Computed values

| formula | symmetry | system | method | remark | surface energy γ [J/m2] | observed |
|---|---|---|---|---|---|---|
| GaAlSb2 (010) | Cm, #8 | slab thickness = 5.6 Å | GGA-PBE | - | 0.16 | - |
| phenacite-type Ge3N4 (0001) | - | slab thickness = 4.6 Å | GGA-PBE | doubtful: it includes the strain energy of another functional's geometry | 2.01 | - |
| LaCu2Ge2 (100) | I4/mmm, #139 | slab thickness = 6.4 Å | SevenNet-l3i5 (machine-learned potential) | - | 1.13 | - |
| rock-salt ZrN (001) | Fm-3m, #225 | slab thickness = 9.1 Å | DFT-LDA | doubtful: it includes the strain energy of another functional's geometry | 1.84 | - |
| rock-salt SnSe (001) | Fm-3m, #225 | slab thickness = 12.0 Å | BLYP | doubtful: it includes the strain energy of another functional's geometry | -0.01 | - |
| GaAlAs2 | P3m1 | (11-20) surface, 12.0 Å film | r2SCAN+D4 | - | 0.83 | - |
| RuNiAl2 (110) | P4/mmm, #123 | slab thickness = 8.4 Å | r²SCAN | - | 2.13 | - |
| β-Si3N4 (0001) | P6_3/m, #176 | slab thickness = 5.8 Å | revPBE+D3 | - | 2.97 | Si3N4 (phase not stated): mean surface energy 1.8 J/m² (powder, clean, not oxidised) |
| Ni2GaBi (010) | Pmc2_1, #26 | slab thickness = 6.0 Å | RPBE | doubtful: it includes the strain energy of another functional's geometry | 0.27 | - |
| WMo (010) | Cmmm, #65 | slab thickness = 8.9 Å | vdW-DF | doubtful: it includes the strain energy of another functional's geometry | 2.94 | - |
| NaBi (110) | P4/mmm, #123 | slab thickness = 12.0 Å | GGA-PBE | - | 0.33 | - |
| 6H-ZnS (10-10) | - | slab thickness = 7.8 Å | PET-MAD-S 1.6+D3(BJ) (machine-learned potential) | - | 1.07 | - |
| Nb2AsP (100) | Imm2, #44 | slab thickness = 6.7 Å | GGA-PBEsol | - | 2.63 | - |
| B32 LiCd (111) | - | slab thickness = 15.3 Å | LDA (VWN) | doubtful: it includes the strain energy of another functional's geometry | 1.31 | - |
| ZrMoN2 | P-6m2 | (11-20) surface, 4.5 Å film | MACE-MPA-0 (machine-learned potential) | - | 1.42 | - |
| Ga3NAs2 | Imm2 | (100) surface, 7.6 Å film | r²SCAN | doubtful: it includes the strain energy of another functional's geometry | 0.61 | - |